DFT results

SrC3 in Immm; r2SCAN+rVV10; ρ: 3.73 g cm⁻³; formation energy ΔE_cp relative to the most competing phases: 200 meV atom⁻¹; E_coh: 6.20 eV per atom; total density of states (TDOS) at E_F: 0.20 per eV per atom
MgSO4 in Cmcm; r2SCAN+rVV10; ρ: 3.07 g cm⁻³; formation energy ΔE_cp relative to the most competing phases: -92 meV atom⁻¹; E_coh: 4.89 eV per atom [experimental value: density 2.96 g/cm³ (orthorhombic); MgSO4 (phase not stated): cohesive energy 4.668 eV per atom (from formation enthalpy)]
Sn2MgSb2 in No. 5; r2SCAN+rVV10; ρ: 4.88 g cm⁻³; formation energy ΔE_cp relative to the most competing phases: 23 meV atom⁻¹; E_coh: 3.02 eV per atom
BePtSe3 in C2/m; r2SCAN+rVV10; ρ: 7.60 g cm⁻³; E_coh: 4.10 eV per atom; total density of states (TDOS) at E_F: 0.031 per eV per atom
GeSbSe4 in No. 6; r2SCAN+rVV10; ρ: 5.11 g cm⁻³; formation energy ΔE_cp relative to the most competing phases: 75 meV atom⁻¹; E_coh: 3.14 eV per atom; total density of states (TDOS) at E_F: 0.03 per eV per atom
CrFeN2 in No. 122; r²SCAN; ρ: 5.21 g cm⁻³; formation energy ΔE_cp relative to the most competing phases: 71 meV atom⁻¹; E_coh: 4.87 eV per atom; total density of states (TDOS) at E_F: 0.28 per eV per atom
CaSrS2 in No. 129; r²SCAN; ρ: 3.13 g cm⁻³; formation energy ΔE_cp relative to the most competing phases: 23 meV atom⁻¹; E_coh: 4.89 eV per atom
YIF8 in No. 4; r2SCAN+rVV10; ρ: 4.01 g cm⁻³; formation energy ΔE_cp relative to the most competing phases: 75 meV atom⁻¹; E_coh: 4.07 eV per atom
NiSi2O5 in No. 1; r2SCAN+U; ρ: 2.90 g cm⁻³; formation energy ΔE_cp relative to the most competing phases: 43 meV atom⁻¹
InGdO2 in No. 12; r²SCAN; ρ: 7.73 g cm⁻³; formation energy ΔE_cp relative to the most competing phases: 41 meV atom⁻¹; E_coh: 5.70 eV per atom; total density of states (TDOS) at E_F: 0.06 per eV per atom
ZnSi2O5 in No. 4; r²SCAN; ρ: 3.16 g cm⁻³; formation energy ΔE_cp relative to the most competing phases: 19 meV atom⁻¹; E_coh: 5.80 eV per atom
Zr2NiO5 in No. 62; r2SCAN+U; ρ: 5.24 g cm⁻³; formation energy ΔE_cp relative to the most competing phases: 125 meV atom⁻¹
Mn2GeWO6 in No. 146; r2SCAN+U; ρ: 7.17 g cm⁻³; formation energy ΔE_cp relative to the most competing phases: 124 meV atom⁻¹
CuPd2NiCo in No. 107; r²SCAN; ρ: 10.35 g cm⁻³; formation energy ΔE_cp relative to the most competing phases: 57 meV atom⁻¹; E_coh: 4.30 eV per atom; total density of states (TDOS) at E_F: 0.86 per eV per atom
Fe9(OH)27·5H2O in No. 1; r2SCAN+U; ρ: 2.76 g cm⁻³; formation energy ΔE_cp relative to the most competing phases: 47 meV atom⁻¹
FeBr2 in No. 58; r2SCAN+U+rVV10; ρ: 4.86 g cm⁻³ [experimental value: FeBr2 (phase not stated): density 4.636 g/cm³ (298 K, hexagonal crystals)]